We ran WC on CoAuSn₈ [C222, #21] and found that its formation energy per atom is -0.1 eV per atom.
We ran GGA-PBE on Pb2NbSnS6 [P4/mmm] and found that its formation energy per atom is -0.3 eV per atom.